Calculated properties

OH-terminated amorphous SiO2 (4.1 OH nm⁻²), reaction O-H* + Mo(PhEt)2 → O-Mo(PhEt)(PhEt·H)* (Mo(PhEt)2 = bis(ethylbenzene)molybdenum) at a full inhibitor layer of bis(dimethylamino)dimethylsilane (bound by SiMe2(NMe2)2 + H* → SiC4H12N* + C2H7N; 2.1 per nm²), 1.45 nm² cell; r²SCAN+rVV10 (remark: not checked against measurements; one patch of a glass that a learned potential made; the slab has a lower form); transition-state energy relative to the separated reactants: 1.52 eV; reaction barrier from the adsorbed state: 2.25 eV; transition-state energy difference between the inhibited and uninhibited surfaces (inhibited − uninhibited, each at its best site): 1.62 eV; reaction energy with the products still adsorbed, referenced to the separated reactants: 0.60 eV
clean W(110), reaction [CH3O3S]* + HfCp(NMe2)3 → NMe2* + [CH3O3S]Hf(C5H5)(NMe2)2* (HfCp(NMe2)3 = (cyclopentadienyl)tris(dimethylamido)hafnium) at a full inhibitor layer of methanesulfonic acid (bound by MeSO3H → CH3SO3* + ½ H2; 6.1 per nm²), less one molecule per cell,, 1.48 nm² cell; rev-vdW-DF2//r²SCAN+rVV10 (remark: not checked against measurements; a lower path may exist; from a constrained structure, not a true saddle); transition-state energy relative to the separated reactants: 5.22 eV; reaction barrier from the adsorbed state: 5.93 eV
clean Ru(0001), reaction Hf(MeCp)2Me(OMe) → Hf(MeCp)2(OMe)* + Me* (Hf(MeCp)2Me(OMe) = methoxo(methyl)bis(methylcyclopentadienyl)hafnium) at a full inhibitor layer of butanethiol (bound by BuSH → C4H9S* + ½ H2; 5.7 per nm²), 1.57 nm² cell; r²SCAN+rVV10 (remark: not checked against measurements; a surface atom is drawn up, over an unknown barrier; from a constrained structure, not a true saddle; the inhibitors move aside, over an unknown barrier); transition-state energy relative to the separated reactants: 5.92 eV; reaction barrier from the adsorbed state: 6.51 eV; transition-state energy difference between the inhibited and uninhibited surfaces (inhibited − uninhibited, each at its best site): 7.63 eV
amorphous Si3N4 with 4.3×10¹⁴ cm⁻² NH2 and 4.3×10¹⁴ cm⁻² NH, reaction N-H* + MoCp2H2 → N-MoH(C5H5)2* + H2 (MoCp2H2 = bis(cyclopentadienyl)dihydridomolybdenum) at a full inhibitor layer of acetylacetone (enol) (bound by Hacac + NH2* → C5H7O2* + NH3; 3.4 per nm²), 1.16 nm² cell; optB88-vdW//r²SCAN+rVV10 (remark: not checked against measurements; from a constrained structure, not a true saddle; its edge-sharing tetrahedra may be unusually reactive; its electronic state is in doubt; one patch of a glass that a learned potential made; the slab has a lower form); transition-state energy relative to the separated reactants: 5.69 eV; reaction barrier from the adsorbed state: 6.51 eV; transition-state energy difference between the inhibited and uninhibited surfaces (inhibited − uninhibited, each at its best site): 4.11 eV